formula & theory & tantalum-bromine distance in the activated complex (bond being broken) [angstrom] & ν‡ (magnitude of the imaginary frequency, fixed slab) [1/cm] & net adsorbate charge at the transition state from Bader analysis [e] & zero-point energy correction to the forward activation energy [eV] \\
\hline
the reaction Ta(HBr)(NH2)* → Ta(NH2)* + HBr* on N-terminated ε-TaN(10-11) & rev-vdW-DF2 & 3.74 & 34 & 0.70 & -0.01 \\